crystal, space group, method, result
TlPdUSe3, Cmcm, r²SCAN+rVV10, average Bader volume per Tl atom 28.4 Å³; average Bader volume per Pd atom 19.2 Å³; average Bader volume per U atom 19.6 Å³; average Bader volume per Se atom 27.8 Å³
platinum tetrafluoride (PtF4), P2_12_12_1, r²SCAN, average Bader volume per Pt atom 12.4 Å³; average Bader volume per F atom 12.5 Å³
Cu11V6O26, P-1, r²SCAN, average Bader volume per Cu atom 9.5 Å³; average Bader volume per V atom 7.5 Å³; average Bader volume per O atom 13.1 Å³
Ni2Pt4Cu5, P2/m, r²SCAN, average Bader volume per Ni atom 10.1 Å³; average Bader volume per Pt atom 17.1 Å³; average Bader volume per Cu atom 10.9 Å³